First-principles data

When a neutral missing nitrogen atom (V_N) (next to 1 P) in TiPN3 (Amm2) (30-atom cell) is calculated with PBEsol (remark: doubtful), the net spin magnetisation per cell is 0.312 μB and the maximum atom-resolved spin moment is 0.060 μB.
When bromine substituting for selenium (Br_Se) (site 1 of 2) in Ga2Na2Se3 (C2/m) (1 in 12) is calculated with PBE+D3 (remark: doubtful: the moment doesn't fit the electron count, so bands are partly filled on this k-mesh), the net spin magnetisation per cell is 0.752 μB and the maximum atom-resolved spin moment is 0.145 μB.
When a neutral Cu-on-Al antisite in delafossite CuAlO2 (R-3m) (under +0.8% of biaxial strain in the (0001) plane, 28-atom cell) is calculated with PBEsol, the net spin magnetisation per cell is 2 μB and the maximum atom-resolved spin moment is 0.748 μB.
We ran LDA on zinc substituting for indium (Zn_In) (site 3 of 3) in Al2GaIn3N6 (P3m1) (1 in 9) (remark: doubtful) and found that its net spin magnetisation per cell is 0.188 μB and its maximum atom-resolved spin moment is 0.043 μB.